With r²SCAN+rVV10, we obtain for an isolated Rh atom on H–Si(111) with one H bonded to every outermost Si atom (remark: it lies within the top layers, so is no ordinary adatom; may depend on the cell and k-mesh) a shortest adatom–Si bond length at the global-minimum site of 2.34 Å, a height above the topmost atom of the clean surface at the most stable adsorption site of -1.41 Å and an absolute Hirshfeld spin moment of the adatom at its most stable site of 0.13 μ_B.